* Co$_{2}$Ru, thin film exposing the (100) face, about 9 Å thick ({10-12} on the underlying hexagonal axes): LDA N(E) within ~0.2 eV of E$_{F}$ 1.356 states/eV per atom, spin polarization around the Fermi energy -9.03 %, largest local spin magnetic moment μ$_{spin}$ 1.685 Bohr magnetons
* Sb$_{2}$OS$_{2}$, free-standing 2D crystal: PBEsol+D3(BJ) electron affinity 3.5 eV